Computed values

- Mg3La2Zn3 in R3m: PET-OMAD-S (machine-learned potential) (remark: without LO-TO splitting) top zone-centre optical mode 222 1/cm
- ordered Li3As0.5Sb0.5 in P-6m2: SevenNet-0 (machine-learned potential) (remark: without LO-TO splitting) top zone-centre optical mode 427 1/cm
- La2PtSe in P63/mmc: PBEsol (remark: without LO-TO splitting) top zone-centre optical mode 158 1/cm
- TaPt2Si3 in Pmc21: MACE-MPA-0 (machine-learned potential) (remark: without LO-TO splitting) top zone-centre optical mode 354 1/cm
- Sc3RuPt2 in P-3m1: PBEsol (remark: without LO-TO splitting) top zone-centre optical mode 258 1/cm
- ScMoO4F in C2/m: PET-OMAD-S (machine-learned potential) (remark: without LO-TO splitting) top zone-centre optical mode 970 1/cm
- Cu5Al4 in I4/mmm: PBEsol (remark: without LO-TO splitting) top zone-centre optical mode 325 1/cm
- Ni2Cu2Al3 in R3m: PET-OMat-S (machine-learned potential) (remark: without LO-TO splitting) top zone-centre optical mode 369 1/cm